In5P3Te3 in Cm / HSE06 hybrid DFT / formation energy from the elements -0.34 eV atom⁻¹
Ni2CaP2 in I4/mmm / r2SCAN+rVV10 / formation energy from the elements -0.94 eV atom⁻¹
Os in P63/mmc / r2SCAN+rVV10 / density 22.70 g/cc / E_coh per atom 8.60 eV atom⁻¹ / N(EF) 0.574 per eV per atom [lab value: density 22.59 g/cm³ (at STP), cohesive energy 787 kJ/mol, or 8.16 eV per atom (sublimation enthalpy at 298 K)]
Ni7Ga3 in C2/m, (001) surface / r2SCAN meta-GGA / γ_surf 2.11 J m-2
GaMg2SbN4 in Pmn21 / HSE06 hybrid DFT / theoretical E_gap 2.68 eV
(114) ordered Mg0.5Cd0.25Zn0.25Se surface in I-42m / r2SCAN meta-GGA / γ_surf 0.64 J m-2
(001) Ga4Ti2Zr surface in I4/mmm / r2SCAN meta-GGA / γ_surf 1.69 J m-2
InSb2Se in P4/mmm / r2SCAN+rVV10 / K0 62 GPa
Al24Sr16O48Se3S in F-43m / HSE06 hybrid DFT / theoretical E_gap 4.16 eV
PdNi4 in Immm / r2SCAN meta-GGA / V/N 11.5 A^3/atom
CaCu2O3 in Pmmn / r2SCAN meta-GGA / shear modulus 31 GPa / Young's modulus 82 GPa
MgHfO3 (magnesium hafnate) in R-3 / DD-RSH-CAM with spin-orbit coupling / theoretical E_gap 8.27 eV